With r2SCAN+rVV10//rev-vdW-DF2, we obtain for the reaction Ru(PhEt)(chd)* → Ru(cyclo[C(CHCH3)CHCHCHCHCH])(chd)* + H* on Ru(10-11) (PhEt: ethylbenzene, chd: 1,3-cyclohexadiene) (remark: the same calculation in rev-vdW-DF2 missed its lab check) a reaction barrier measured from the adsorbed reactant of 0.34 eV and a saddle-point energy with respect to the gaseous reactant of -2.24 eV. Calculations on BCl₂* → BCl* + Cl* on Mo(110) precovered with 23.2 B/nm² (periodic surface cell of 1.12 square nanometres) with optB88-vdW//rev-vdW-DF2 (remark: the same calculation in rev-vdW-DF2 missed its lab check on clean surfaces' barriers) yield a reaction barrier measured from the adsorbed reactant of 0.29 eV, an E_TS − E(separately adsorbed products) of 0.91 eV and a coverage-induced shift of the transition-state energy from its clean-surface value, both relative to the gas phase of 0.71 eV.